{"formula": "gas-phase FeBr2(CO)4 fragmenting into FeBr(CO)4 and atomic bromine", "xc": "B2GP-PLYP-D3(BJ)//ωB97X-D3(BJ)", "remark": "not checked against measurements; the double hybrid and the other functionals disagree", "BDE(0 K) [eV]": 1.33}
{"formula": "unimolecular gas-phase decomposition of Bi(SH)2 to Bi(SH) + SH", "xc": "ωB97M-V//ωB97X-D3(BJ)", "remark": "not checked against measurements", "BDE(0 K) [eV]": 1.99}
{"formula": "gas-phase dissociation SnCl4(thf) → SnCl4 + THF", "case": "thf: tetrahydrofuran", "xc": "r2SCAN-D4//ωB97X-D3(BJ)", "remark": "not checked against measurements", "BDE(0 K) [eV]": 0.56}
{"formula": "gas-phase ZrCl3(NCO) fragmenting into ZrCl2(NCO) and atomic chlorine", "xc": "B2GP-PLYP-D3(BJ)//ωB97X-D3(BJ)", "remark": "not checked against measurements", "BDE(0 K) [eV]": 4.99}
{"formula": "gas-phase dissociation ZnH(vinyl) → Zn(vinyl) + H", "xc": "ωB97M-V//ωB97X-D3(BJ)", "remark": "not checked against measurements", "BDE(0 K) [eV]": 3.44}
{"formula": "gas-phase MoO2H fragmenting into MoO2 and atomic hydrogen", "xc": "B2GP-PLYP-D3(BJ)//ωB97X-D3(BJ)", "remark": "not checked against measurements", "BDE(0 K) [eV]": 3.01}
{"formula": "gas-phase C2H5I fragmenting into C2H5 and atomic iodine", "case": "parent molecule: iodoethane", "xc": "ωB97M-V//ωB97X-D3(BJ)", "remark": "not checked against measurements", "BDE(0 K) [eV]": 2.28}
{"formula": "gas-phase IrF6 fragmenting into IrF5 and atomic fluorine", "xc": "ωB97M-V//ωB97X-D3(BJ)", "remark": "not checked against measurements; includes a large, rough spin-orbit shift", "BDE(0 K) [eV]": 2.86}
{"formula": "the gas-phase dissociation Ti(GeH3)Cl3 → TiCl3 + GeH3", "xc": "r2SCAN-D4//ωB97X-D3(BJ)", "remark": "not checked against measurements", "BDE(0 K) [eV]": 1.75}
{"formula": "gas-phase dissociation CuCp(py) → Cu(py) + Cp", "case": "py: pyridine", "xc": "PBE0-D3(BJ)//ωB97X-D3(BJ)", "remark": "not checked against measurements", "BDE(0 K) [eV]": 3.20}
{"formula": "gas-phase dissociation SnMe2(vinyl) → SnMe2 + C2H3", "xc": "PBE0-D3(BJ)//ωB97X-D3(BJ)", "remark": "not checked against measurements", "BDE(0 K) [eV]": 2.03}
{"formula": "gas-phase InFBr fragmenting into InF and atomic bromine", "xc": "B2GP-PLYP-D3(BJ)//ωB97X-D3(BJ)", "remark": "not checked against measurements", "BDE(0 K) [eV]": 1.21}